Calculated properties

When C interstitial near the nitrided SiO2/4H-SiC interface on the polar (0001) and (000-1) faces (0.6 Å into the amorphous SiO2 from interface 2, the C face, (000-1), of 4H-SiC against nitrided SiO2, bonded to 2 C at charge +2, bonded to 1 C + 3 Si at charge -2) is calculated with HSE06 (remark: one site in one model; includes a wider rearrangement of the stack; its rebonding leaves an atom further out short of a bond; the defect moves or rebonds away from this site; not converged with the cell's size; this method missed its lab check), the transition level above valence band of 4H-SiC (+1/0) is 1.36 eV, the transition level below conduction band of 4H-SiC (+1/0) is 1.77 eV, the transition level above valence band of amorphous SiO2 (+1/0) is 3.64 eV and the transition level below conduction band of amorphous SiO2 (+1/0) is 3.83 eV.